When HF2⁻ attack on SiH(GeH3)F–H (molecular model of SiGe) in water with rupture of the Si–H bond (1 M etchant, 3 more waters treated explicitly, associative channel) is calculated with ωB97M-V/SMD//B3LYP-D4 (remark: this method missed its lab check), the electronic energy of the reactant complex relative to the separated reactants is -27.8 kJ/mol, the electronic energy of the first transition state relative to the separated reactants (Si-F forms and H transfer) is -33.1 kJ/mol, the electronic energy of the intermediate relative to the separated reactants (adduct) is -54.8 kJ/mol, the electronic energy of the second transition state relative to the separated reactants (Si-H breaks and H transfer) is 7.2 kJ/mol and the electronic energy of the product complex relative to the separated reactants is -132.1 kJ/mol. We ran ωB97M-V/SMD//B3LYP-D4 on the aqueous cleavage of the Ti-O bond of TiF3-OTi(OH)3 (a cluster model of TiO2) by water (3 further explicit waters, in pure water, hydrolysis) (remark: this method missed its lab check; includes the metal's uptake of water; the metal may hold too few waters; forms with a further bridge, which can be much lower, were left out) and found that its electronic energy of the reactant complex relative to the separated reactants is -103.7 kJ/mol, its electronic energy of the transition state relative to the separated reactants (Ti-O breaks) is -45.6 kJ/mol and its electronic energy of the product complex relative to the separated reactants is -56.3 kJ/mol. When acidic Si–O hydrolysis (cluster: Si(CH3)2F-OSiH3, model for: low-k SiCOH, etchant: aq. H3O⁺) (1 M etchant, 3 more waters treated explicitly, associative channel) is calculated with ωB97M-V/SMD//B3LYP-D4 (remark: this method missed its lab check; probably too high, as the hydronium must stay beside the bond), the electronic energy of the reactant complex relative to the separated reactants is -27.0 kJ/mol, the electronic energy of the first transition state relative to the separated reactants (Si-O forms and 2 H transfers) is 32.5 kJ/mol and the electronic energy of the product complex relative to the separated reactants is -13.7 kJ/mol. We ran ωB97M-V/SMD//B3LYP-D4 on HF2⁻ attack on GeH(SiH3)2–H (molecular model of SiGe) in water with rupture of the Ge–H bond (1 M etchant, +3 explicit H2O, direct reaction, no adduct formed) (remark: this method missed its lab check) and found that its electronic energy of the reactant complex relative to the separated reactants is -20.8 kJ/mol, its electronic energy of the transition state relative to the separated reactants (2 Ge-F bonds form, Ge-H breaks and H transfer) is 81.5 kJ/mol and its electronic energy of the product complex relative to the separated reactants is -17.3 kJ/mol. When the wet-etch step in which aqueous HF and H3O⁺ together break the Si-O bond of SiH2(OSiH3)-OSiH3 (a cluster representing HSQ) (3 additional explicit water molecules, 1 M preassociated etchant, associative pathway) is calculated with ωB97M-V/SMD//B3LYP-D4 (remark: this method missed its lab check), the electronic energy of the reactant complex relative to the separated reactants is -25.6 kJ/mol, the electronic energy of the first transition state relative to the separated reactants (Si-F forms and 2 H transfers) is -2.3 kJ/mol, the electronic energy of the first intermediate relative to the separated reactants (adduct) is -14.2 kJ/mol, the electronic energy of the second transition state relative to the separated reactants (2 H transfers) is -13.0 kJ/mol, the electronic energy of the second intermediate relative to the separated reactants (adduct) is -34.6 kJ/mol and the electronic energy of the third transition state relative to the separated reactants (Si-O breaks and 3 H transfers) is -0.6 kJ/mol. We ran ωB97M-V/SMD//B3LYP-D4 on the aqueous oxidation of the Si-H bond of Si(OSiH3)(SiH3)(OH)-H (a cluster model of silicon with oxygen) by HO2⁻ (microsolvated by 3 additional H2O, c(etchant) = 1 mol/L, oxidation in multiple steps) (remark: this method missed its lab check) and found that its electronic energy of the reactant complex relative to the separated reactants is -72.0 kJ/mol, its electronic energy of the first transition state relative to the separated reactants (Si-O forms) is -52.8 kJ/mol, its electronic energy of the intermediate relative to the separated reactants (adduct) is -74.4 kJ/mol and its electronic energy of the product complex relative to the separated reactants is -532.2 kJ/mol. When the aqueous cleavage of the Hf-O bond of Hf(OH)3-OY(OH)2(H2O) (a cluster model of doped or mixed HfO2) by HF (3 added explicit waters, c(etchant) = 1 mol/L, via initial addition of the new group to the metal) is calculated with ωB97M-V/SMD//B3LYP-D4 (remark: this method missed its lab check; includes the metal's uptake of water; the metal may hold too few waters; forms with a further bridge, which can be much lower, were left out), the electronic energy of the reactant complex relative to the separated reactants is -192.8 kJ/mol, the electronic energy of the first transition state relative to the separated reactants (Hf-F forms) is -177.4 kJ/mol, the electronic energy of the intermediate relative to the separated reactants (with the bond whole and a new group other than water on the metal) is -224.9 kJ/mol, the electronic energy of the second transition state relative to the separated reactants (Hf-O breaks) is -164.2 kJ/mol and the electronic energy of the product complex relative to the separated reactants is -180.3 kJ/mol. We ran ωB97M-V/SMD//B3LYP-D4 on the aqueous Ga(OH)F(H2O)-OGa(OH)2(H2O) + HF + H3O⁺ reaction (Ga–O cleavage, Ga2O3 cluster model) (reactants plus 3 explicit H2O, preformed etchant complex conc. 1 M, incoming group attaches to the metal first) (remark: this method missed its lab check; includes the metal's uptake of water; the metal may hold too few waters; forms with a further bridge, which can be much lower, were left out) and found that its electronic energy of the reactant complex relative to the separated reactants is -137.5 kJ/mol, its electronic energy of the first transition state relative to the separated reactants (Ga-F forms) is -112.6 kJ/mol, its electronic energy of the intermediate relative to the separated reactants (with the bond whole and a new group other than water on the metal) is -166.3 kJ/mol, its electronic energy of the second transition state relative to the separated reactants (Ga-O breaks and H transfer) is -120.0 kJ/mol and its electronic energy of the product complex relative to the separated reactants is -128.3 kJ/mol. When the breaking of the Si-N bond by HF2⁻(aq) in SiN_x modeled as the cluster Si(NH2)2F-NHSiH3 (1 M etchant, 3 more waters treated explicitly, associative channel) is calculated with ωB97M-V/SMD//B3LYP-D4 (remark: this method missed its lab check), the electronic energy of the reactant complex relative to the separated reactants is -44.9 kJ/mol, the electronic energy of the first transition state relative to the separated reactants (Si-F forms) is -32.6 kJ/mol, the electronic energy of the first intermediate relative to the separated reactants (adduct) is -110.1 kJ/mol, the electronic energy of the second transition state relative to the separated reactants (Si-F forms) is -56.4 kJ/mol, the electronic energy of the second intermediate relative to the separated reactants (adduct) is -105.9 kJ/mol and the electronic energy of the third transition state relative to the separated reactants (H transfer) is -74.8 kJ/mol. We ran ωB97M-V/SMD//B3LYP-D4 on H3PO4 attack on SiH3–NHSiH3 (molecular model of hydrogen-rich SiN_x or polysilazane) in water with cleavage of the Si–N bond (1 M etchant, +3 explicit H2O, direct reaction, no adduct formed) (remark: this method missed its lab check) and found that its electronic energy of the reactant complex relative to the separated reactants is -27.7 kJ/mol, its electronic energy of the transition state relative to the separated reactants (Si-O forms and Si-N breaks) is -18.2 kJ/mol and its electronic energy of the product complex relative to the separated reactants is -87.9 kJ/mol. When the aqueous cleavage of the Si-O bond of SiH(OH)2-OSiH3 (a cluster model of hydrogen silsesquioxane) by HF2⁻ (3 further explicit waters, etchant at 1 mol/L, associative path) is calculated with ωB97M-V/SMD//B3LYP-D4 (remark: this method missed its lab check), the electronic energy of the reactant complex relative to the separated reactants is -49.6 kJ/mol, the electronic energy of the first transition state relative to the separated reactants (Si-F forms) is -30.3 kJ/mol, the electronic energy of the intermediate relative to the separated reactants (adduct) is -43.4 kJ/mol, the electronic energy of the second transition state relative to the separated reactants (Si-O breaks and H transfer) is -35.6 kJ/mol and the electronic energy of the product complex relative to the separated reactants is -56.0 kJ/mol. When the hydrolysis of the Si–C bond in SiF3-CH2CH2SiH3 (a cluster model of SiC or SiCO) by water in aqueous solution (microsolvated by 3 additional waters, in pure water, associative channel) is calculated with ωB97M-V/SMD//B3LYP-D4 (remark: this method missed its lab check), the electronic energy of the reactant complex relative to the separated reactants is -20.7 kJ/mol, the electronic energy of the first transition state relative to the separated reactants (Si-O forms and 2 H transfers) is 8.5 kJ/mol, the electronic energy of the intermediate relative to the separated reactants (adduct) is -20.8 kJ/mol, the electronic energy of the second transition state relative to the separated reactants (Si-C breaks and 3 H transfers) is 102.4 kJ/mol and the electronic energy of the product complex relative to the separated reactants is -119.1 kJ/mol. We ran ωB97M-V/SMD//B3LYP-D4 on HF2⁻-induced splitting of Ga(OH)2(H2O)-PH2 (GaP model cluster) at its Ga–P bond under aqueous conditions (3 added explicit waters, c(etchant) = 1 mol/L, via initial addition of the new group to the metal) (remark: this method missed its lab check; includes the metal's uptake of water; the metal may hold too few waters) and found that its electronic energy of the reactant complex relative to the separated reactants is -76.1 kJ/mol, its electronic energy of the first transition state relative to the separated reactants (Ga-F forms and H transfer) is -50.1 kJ/mol, its electronic energy of the first intermediate relative to the separated reactants (with the bond whole and a new group other than water on the metal) is -94.1 kJ/mol, its electronic energy of the second transition state relative to the separated reactants (H transfer) is -32.8 kJ/mol, its electronic energy of the second intermediate relative to the separated reactants (with the bond whole and a new group other than water on the metal) is -73.6 kJ/mol and its electronic energy of the third transition state relative to the separated reactants (Ga-P breaks) is -75.9 kJ/mol. When the aqueous Si(OH)3-CH2SiH3 + HF2⁻ reaction (Si-C bond broken, SiC or SiCO cluster model) (1 M etchant, 4 more waters treated explicitly, associative channel) is calculated with ωB97M-V/SMD//B3LYP-D4 (remark: this method missed its lab check), the electronic energy of the reactant complex relative to the separated reactants is -55.3 kJ/mol, the electronic energy of the first transition state relative to the separated reactants (Si-F forms) is -1.0 kJ/mol, the electronic energy of the intermediate relative to the separated reactants (adduct) is -24.0 kJ/mol, the electronic energy of the second transition state relative to the separated reactants (Si-C breaks and 3 H transfers) is 87.7 kJ/mol and the electronic energy of the product complex relative to the separated reactants is -141.2 kJ/mol. When the aqueous cleavage of the Si-O bond of Si(CH3)(OH)2-OSiH3 (a cluster model of a low-k organosilicate) by NH2O⁻ (3 further explicit waters, etchant at 1 mol/L, associative path) is calculated with ωB97M-V/SMD//B3LYP-D4 (remark: this method missed its lab check), the electronic energy of the reactant complex relative to the separated reactants is -87.5 kJ/mol, the electronic energy of the first transition state relative to the separated reactants (Si-O forms) is -49.5 kJ/mol, the electronic energy of the intermediate relative to the separated reactants (adduct) is -63.5 kJ/mol, the electronic energy of the second transition state relative to the separated reactants (Si-O breaks) is -41.2 kJ/mol and the electronic energy of the product complex relative to the separated reactants is -78.2 kJ/mol. We ran ωB97M-V/SMD//B3LYP-D4 on the aqueous GeH(GeH3)F-H + OH⁻ reaction (Ge–H scission in a cluster model of Ge) (1 M etchant, 3 more waters treated explicitly, associative channel) (remark: this method missed its lab check) and found that its electronic energy of the reactant complex relative to the separated reactants is -25.8 kJ/mol, its electronic energy of the first intermediate relative to the separated reactants (adduct) is -74.6 kJ/mol, its electronic energy of the second intermediate relative to the separated reactants (with the bond broken and a new group on the center) is 30.1 kJ/mol, its electronic energy of the third transition state relative to the separated reactants (H transfer) is 33.4 kJ/mol and its electronic energy of the product complex relative to the separated reactants is -72.2 kJ/mol. When aqueous Si-O scission with NH3 as the etching species (Si(OSiH3)3-OH cluster for SiO2) (1 M etchant, 3 more waters treated explicitly, associative channel) is calculated with ωB97M-V/SMD//B3LYP-D4 (remark: this method missed its lab check), the electronic energy of the reactant complex relative to the separated reactants is -55.1 kJ/mol, the electronic energy of the first transition state relative to the separated reactants (Si-N forms) is -16.6 kJ/mol, the electronic energy of the first intermediate relative to the separated reactants (adduct) is -41.7 kJ/mol, the electronic energy of the second transition state relative to the separated reactants (Si-O forms) is -8.1 kJ/mol, the electronic energy of the second intermediate relative to the separated reactants (adduct) is -15.0 kJ/mol and the electronic energy of the third transition state relative to the separated reactants (3 H transfers) is 16.4 kJ/mol. When aqueous Si-O scission with HCl as the etching species (SiF3-OSiH3 cluster for SiO2) (3 additional explicit water molecules, 1 M preassociated etchant, associative pathway) is calculated with ωB97M-V/SMD//B3LYP-D4 (remark: this method missed its lab check), the electronic energy of the reactant complex relative to the separated reactants is -29.1 kJ/mol, the electronic energy of the first transition state relative to the separated reactants (Si-O forms) is -17.3 kJ/mol, the electronic energy of the first intermediate relative to the separated reactants (adduct) is -29.5 kJ/mol, the electronic energy of the second transition state relative to the separated reactants (H transfer) is 3.4 kJ/mol, the electronic energy of the second intermediate relative to the separated reactants (adduct) is -23.6 kJ/mol and the electronic energy of the third transition state relative to the separated reactants (Si-Cl forms and 2 H transfers) is 4.0 kJ/mol. We ran ωB97M-V/SMD//B3LYP-D4 on the aqueous cleavage of the In-P bond of In(OH)2(H2O)-PH2 (a cluster model of InP) by HBr (3 further explicit waters, etchant at 1 mol/L, its parts already together, a path on which the metal first binds the new group) (remark: this method missed its lab check; includes the metal's uptake of water; the metal may hold too few waters) and found that its electronic energy of the reactant complex relative to the separated reactants is -128.9 kJ/mol, its electronic energy of the first transition state relative to the separated reactants (In-Br forms) is -108.7 kJ/mol, its electronic energy of the intermediate relative to the separated reactants (with the bond whole and a new group other than water on the metal) is -133.7 kJ/mol, its electronic energy of the second transition state relative to the separated reactants (In-O forms, In-P breaks and H transfer) is -1.4 kJ/mol and its electronic energy of the product complex relative to the separated reactants is -94.5 kJ/mol. When the aqueous cleavage of the Si-N bond of Si(NH2)F2-NH2 (a cluster model of silicon nitride) by H3PO4 (3 further explicit waters, etchant at 1 mol/L, associative path) is calculated with ωB97M-V/SMD//B3LYP-D4 (remark: this method missed its lab check), the electronic energy of the reactant complex relative to the separated reactants is -41.9 kJ/mol, the electronic energy of the first transition state relative to the separated reactants (Si-O forms and H transfer) is -23.6 kJ/mol, the electronic energy of the first intermediate relative to the separated reactants (adduct) is -48.6 kJ/mol, the electronic energy of the second transition state relative to the separated reactants (H transfer) is -45.0 kJ/mol, the electronic energy of the second intermediate relative to the separated reactants (adduct) is -111.8 kJ/mol and the electronic energy of the third intermediate relative to the separated reactants (adduct) is -109.4 kJ/mol. When the breaking of the silicon-silicon bond in SiH2(OH)-SiH3 (a molecular model of silicon) by HF under aqueous conditions (1 M etchant, 3 more waters treated explicitly, associative channel) is calculated with ωB97M-V/SMD//B3LYP-D4 (remark: this method missed its lab check), the electronic energy of the reactant complex relative to the separated reactants is -28.6 kJ/mol, the electronic energy of the first transition state relative to the separated reactants (Si-F forms and 2 H transfers) is 0.6 kJ/mol, the electronic energy of the first intermediate relative to the separated reactants (adduct) is -3.3 kJ/mol, the electronic energy of the second transition state relative to the separated reactants (Si-Si breaks) is 35.0 kJ/mol, the electronic energy of the second intermediate relative to the separated reactants (with the bond broken and a new group on the center) is 25.1 kJ/mol and the electronic energy of the third transition state relative to the separated reactants (3 H transfers) is 29.4 kJ/mol. When the aqueous cleavage of the Si-O bond of Si(OSiH3)3-OSiH3 (a cluster model of SiO2) by acid hydrolysis with H3O⁺ (3 further explicit waters, etchant at 1 mol/L, associative path) is calculated with ωB97M-V/SMD//B3LYP-D4 (remark: this method missed its lab check; probably too high, as the hydronium must stay beside the bond), the electronic energy of the reactant complex relative to the separated reactants is -31.9 kJ/mol, the electronic energy of the first intermediate relative to the separated reactants (adduct) is 15.1 kJ/mol, the electronic energy of the second transition state relative to the separated reactants (H transfer) is 21.1 kJ/mol, the electronic energy of the second intermediate relative to the separated reactants (adduct) is 14.1 kJ/mol, the electronic energy of the third transition state relative to the separated reactants (Si-O breaks) is 14.4 kJ/mol and the electronic energy of the product complex relative to the separated reactants is -16.1 kJ/mol. We ran ωB97M-V/SMD//B3LYP-D4 on aqueous-phase acidic hydrolysis of the silicon–nitrogen bond by H3O⁺ in silicon nitride modeled as the Si(NH2)2(OH)-NH2 cluster (1 M etchant, 3 more waters treated explicitly, associative channel) (remark: this method missed its lab check) and found that its electronic energy of the reactant complex relative to the separated reactants is -92.3 kJ/mol, its electronic energy of the first transition state relative to the separated reactants (Si-O forms) is -76.0 kJ/mol, its electronic energy of the second transition state relative to the separated reactants (3 H transfers) is -83.7 kJ/mol, its electronic energy of the second intermediate relative to the separated reactants (adduct) is -171.7 kJ/mol, its electronic energy of the third transition state relative to the separated reactants (Si-N breaks) is -120.8 kJ/mol and its electronic energy of the product complex relative to the separated reactants is -208.1 kJ/mol. We ran ωB97M-V/SMD//B3LYP-D4 on SiF3–CH3 + OH⁻(aq) (Si–C cleavage, low-k SiCOH cluster model) (1 M etchant, 2 more waters treated explicitly, associative channel) (remark: this method missed its lab check) and found that its electronic energy of the reactant complex relative to the separated reactants is -14.9 kJ/mol, its electronic energy of the first transition state relative to the separated reactants (Si-O forms and H transfer) is -14.0 kJ/mol, its electronic energy of the intermediate relative to the separated reactants (adduct) is -124.0 kJ/mol, its electronic energy of the second transition state relative to the separated reactants (Si-O forms, Si-C breaks and H transfer) is 23.9 kJ/mol and its electronic energy of the product complex relative to the separated reactants is -219.7 kJ/mol. When the oxidation of the Si–Si bond in the silicon cluster model Si(OH)2F–SiH3 by aqueous peracetic acid (microsolvated by 3 additional H2O, c(etchant) = 1 mol/L, oxidation in multiple steps) is calculated with ωB97M-V/SMD//B3LYP-D4 (remark: this method missed its lab check), the electronic energy of the reactant complex relative to the separated reactants is -46.5 kJ/mol, the electronic energy of the first transition state relative to the separated reactants (Si-O forms and 2 H transfers) is -6.1 kJ/mol, the electronic energy of the intermediate relative to the separated reactants (adduct) is -23.2 kJ/mol, the electronic energy of the second transition state relative to the separated reactants (Si-O forms, Si-Si breaks, O-O breaks and H transfer) is 0.0 kJ/mol and the electronic energy of the product complex relative to the separated reactants is -608.3 kJ/mol. When aqueous Si-O scission with NH3 as the etching species (Si(OH)3-OSi(OH)3 cluster for SiO2) (1 M etchant, 3 more waters treated explicitly, associative channel) is calculated with ωB97M-V/SMD//B3LYP-D4 (remark: this method missed its lab check), the electronic energy of the reactant complex relative to the separated reactants is -73.5 kJ/mol, the electronic energy of the first transition state relative to the separated reactants (Si-N forms) is -39.6 kJ/mol, the electronic energy of the intermediate relative to the separated reactants (adduct) is -61.7 kJ/mol, the electronic energy of the second transition state relative to the separated reactants (Si-O breaks) is 15.1 kJ/mol and the electronic energy of the product complex relative to the separated reactants is -49.5 kJ/mol. When OH⁻-induced splitting of WO2(OH)-OWO2OH (WO3 model cluster) at its W–O bond under aqueous conditions (hydrolysis reaction, 4 additional explicit waters, etchant concentration 1 mol/L) is calculated with ωB97M-V/SMD//B3LYP-D4 (remark: this method missed its lab check; includes the metal's uptake of water; the metal may hold too few waters; forms with a further bridge, which can be much lower, were left out), the electronic energy of the reactant complex relative to the separated reactants is -214.2 kJ/mol, the electronic energy of the transition state relative to the separated reactants (W-O breaks) is -151.6 kJ/mol and the electronic energy of the product complex relative to the separated reactants is -164.9 kJ/mol. We ran ωB97M-V/SMD//B3LYP-D4 on the aqueous cleavage of the Ge-O bond of GeCl2(OH)-OGeH3 (a cluster model of GeO2) by OH⁻ (3 further explicit waters, etchant at 1 mol/L, associative path) (remark: this method missed its lab check) and found that its electronic energy of the reactant complex relative to the separated reactants is -97.3 kJ/mol, its electronic energy of the first transition state relative to the separated reactants (Ge-O forms and 2 H transfers) is -50.6 kJ/mol, its electronic energy of the first intermediate relative to the separated reactants (adduct) is -142.1 kJ/mol, its electronic energy of the second transition state relative to the separated reactants (Ge-O forms) is -113.5 kJ/mol, its electronic energy of the second intermediate relative to the separated reactants (adduct) is -117.0 kJ/mol and its electronic energy of the third transition state relative to the separated reactants (3 H transfers) is -81.2 kJ/mol. When Si–Si bond cleavage by aqueous HF2⁻ at the (111)-like Si(OH)-Si corner site of the H-terminated Si10 cage cluster (1 M etchant, 3 more waters treated explicitly, associative channel) is calculated with ωB97M-V/SMD//B3LYP-D4 (remark: this method missed its lab check), the electronic energy of the reactant complex relative to the separated reactants is -45.5 kJ/mol, the electronic energy of the first transition state relative to the separated reactants (Si-F forms) is -14.4 kJ/mol, the electronic energy of the first intermediate relative to the separated reactants (adduct) is -27.9 kJ/mol, the electronic energy of the second intermediate relative to the separated reactants (with the bond broken and a new group on the center) is -17.0 kJ/mol, the electronic energy of the third transition state relative to the separated reactants (2 H transfers) is 17.7 kJ/mol and the electronic energy of the product complex relative to the separated reactants is -112.7 kJ/mol. When aqueous Si–H oxidation of Si(OH)2F-H with HO2⁻ as the oxidizing agent (microsolvated by 3 additional H2O, c(etchant) = 1 mol/L, oxidation in multiple steps) is calculated with ωB97M-V/SMD//B3LYP-D4 (remark: this method missed its lab check), the electronic energy of the reactant complex relative to the separated reactants is -85.9 kJ/mol, the electronic energy of the first transition state relative to the separated reactants (Si-O forms) is -55.1 kJ/mol, the electronic energy of the intermediate relative to the separated reactants (adduct) is -96.1 kJ/mol and the electronic energy of the product complex relative to the separated reactants is -532.2 kJ/mol. We ran ωB97M-V/SMD//B3LYP-D4 on the aqueous cleavage of the In-O bond of In(OH)2(H2O)-OIn(OH)2(H2O) (a cluster model of In2O3) by H3PO4 (3 further explicit waters, etchant at 1 mol/L, a path on which the metal first binds the new group) (remark: this method missed its lab check; includes the metal's uptake of water; the metal may hold too few waters; forms with a further bridge, which can be much lower, were left out) and found that its electronic energy of the reactant complex relative to the separated reactants is -168.7 kJ/mol, its electronic energy of the first transition state relative to the separated reactants (In-O forms) is -153.3 kJ/mol, its electronic energy of the first intermediate relative to the separated reactants (with the bond whole and a new group other than water on the metal) is -163.5 kJ/mol, its electronic energy of the second transition state relative to the separated reactants (H transfer) is -167.5 kJ/mol, its electronic energy of the second intermediate relative to the separated reactants (with the bond whole and a new group other than water on the metal) is -190.8 kJ/mol and its electronic energy of the third transition state relative to the separated reactants (In-O forms) is -175.7 kJ/mol. When hydrolytic cleavage of the silicon–oxygen bond of the SiO2 model compound Si(OH)3-OSi(OH)3 by H2O in an aqueous medium (1 further explicit water, in pure water, associative path) is calculated with ωB97M-V/SMD//B3LYP-D4 (remark: this method missed its lab check), the electronic energy of the reactant complex relative to the separated reactants is -50.4 kJ/mol, the electronic energy of the first transition state relative to the separated reactants (Si-O forms) is -0.4 kJ/mol, the electronic energy of the intermediate relative to the separated reactants (adduct) is -4.6 kJ/mol, the electronic energy of the second transition state relative to the separated reactants (Si-O breaks and 2 H transfers) is 45.3 kJ/mol and the electronic energy of the product complex relative to the separated reactants is -30.5 kJ/mol.